Calculated properties

Compound  Space group  Case  Method  Result
CdZn₂STe₂  C222  -  DFT-PBEsol  lowest optical phonon frequency at Γ (imaginary shown as negative) 17.60 cm⁻¹
ZrSe₂ (zirconium(IV) selenide)  R3m  lattice fixed to that of MoSe₂  r2SCAN+D3(BJ)  avg. NN distance rNN 2.612 Å; average Zr-site bond length (6 nearest neighbors) 2.614 Å
MoNi  Pmma  +2.25% shear strain between [001] and [100]  PET-MAD-S 1.6 (machine-learned potential)  lowest optical phonon frequency at Γ (imaginary shown as negative) 87.32 cm⁻¹
Pb₂ZnO₂Br₂  C2/m  -  r2SCAN+rVV10  cell length a 11.60 Å; b-axis lattice constant 3.871 Å; c 7.792 Å; ρ_calc 7.505 g/cm³; avg. NN distance rNN 2.289 Å; conventional unit cell angle β 121.8 °
Hf₃Rh₆Zn₂Ga  Immm  at 15 GPa  DFT-PBEsol  theoretical band gap Eg 0.00 eV
Sn7Ge4Si  P3m1  -  DFT-PBEsol  bulk modulus 50 GPa
TaPt  P4/nmm  -  DFT-HSE06  volume per atom 16.6 Å3/atom
ScZrRuPt  F-43m  -  DFT-HSE06  volume per atom 17.4 Å3/atom